vdW-DF gives KLiGeCl6 [F-43m] a formation energy of -1.6 eV/atom.